Simulation summary

H–Si(100)(2×1) with one Si–H bond per dimer atom, surface Si atom (bonded to 3 Si, and to Cu of the adsorbate; 0.1 Å below the adsorbate-free surface's top heavy atom) beside the adsorbed product of the step Si-H* + Cu(acac)2 → Si-Cu(acac)* + Hacac, θ = 0.85 nm⁻² / HSE06 ΔSCF on r2SCAN+rVV10 geometries (remark: its lab check passed, but had no case like this; the product may have lower forms) / BE(Si 2p3/2) relative to E_vac of the surface prior to adsorption (single-line experimental calibration) 103.83 eV / Si 2p3/2 CLS relative to the substrate component -0.08 eV